First-principles data

Within PW91, HfMoCN [P3m1] is found to have a density of states within about 0.2 eV of the Fermi level of 0.369 states/eV per atom and a mean Fermi velocity of 3.823 10⁵ m/s.
Within LDA, Nb₂Si [#225] is found to have a density of states within about 0.2 eV of the Fermi level of 0.751 states/eV per atom and a mean Fermi velocity of 5.123 10⁵ m/s.
Within PBEsol, Ba2TiVO6 [P4/mmm] (+3% uniaxial strain along [001], other dimensions held) is found to have a density of states within about 0.2 eV of the Fermi level of 0.229 states/eV per atom, a spin polarisation near the Fermi level of 50.85 %, a largest spin moment on one atom of 0.701 μB, an energy relative to the unstrained cell of 8.669 meV/atom and a uniaxial stress, positive in tension of 7.656 GPa.
PdAuSn6Bi2 [C2] was studied in PBEsol, where its density of states within about 0.2 eV of the Fermi level equals 0.449 states/eV per atom.
Within PBEsol, Al₂Cu₅Rh [#166] is found to have a density of states within about 0.2 eV of the Fermi level of 0.304 states/eV per atom.
Zn3Ge2 [P4/mbm] was studied in PBE (remark: doubtful), where its density of states within about 0.2 eV of the Fermi level equals 0.509 states/eV per atom.
tetragonal rutile VO₂ (+1% biaxial strain parallel to (001)) was studied in PBE (remark: doubtful), where its density of states within about 0.2 eV of the Fermi level equals 0.824 states/eV per atom.
MoWS₆ [#38] (+4.5% biaxial strain parallel to (001)) was studied in r²SCAN, where its density of states within about 0.2 eV of the Fermi level equals 0.264 states/eV per atom.
Zr₂HfN₃ [#71] ((100) plane strained biaxially by +2%, remaining dimensions unchanged) was studied in r²SCAN, where its density of states within about 0.2 eV of the Fermi level equals 0.328 states/eV per atom, its energy relative to the unstrained cell equals 18.15 meV/atom and its mean in-plane stress, positive in tension equals 11.54 GPa.
Within r²SCAN, AlIn₂NAs₂ [#44] is found to have a density of states within about 0.2 eV of the Fermi level of 0.046 states/eV per atom.
HfZrSi2 [P21/m] was studied in WC, where its density of states within about 0.2 eV of the Fermi level equals 0.236 states/eV per atom.
Ti₂S₃Se [#156] was studied in r2SCAN+rVV10 (remark: doubtful), where its density of states within about 0.2 eV of the Fermi level equals 0.141 states/eV per atom.
Ga₂TeSe [#166] ((11-20) plane strained biaxially by +2%, remaining dimensions unchanged) was studied in PBEsol, where its density of states within about 0.2 eV of the Fermi level equals 0.424 states/eV per atom, its energy relative to the unstrained cell equals 7.089 meV/atom and its mean in-plane stress, positive in tension equals 2.584 GPa.
Within PBE, Al₄PtVTi₂ [#47] (under 4 GPa) is found to have a density of states within about 0.2 eV of the Fermi level of 0.679 states/eV per atom, a spin polarisation near the Fermi level of 43.47 % and a largest spin moment on one atom of 0.943 μB.
InAu₂Sb [#11] was studied in r²SCAN, where its density of states within about 0.2 eV of the Fermi level equals 0.413 states/eV per atom.
Al₂NbTi [#123] was studied in r2SCAN+rVV10, where its density of states within about 0.2 eV of the Fermi level equals 0.587 states/eV per atom.